Calculated properties

ordered SnS0.5Se0.5 in Pmn21 | rVV10 | minimum optical phonon frequency ω_min at the Γ point (imaginary modes negative) 31.01 cm^-1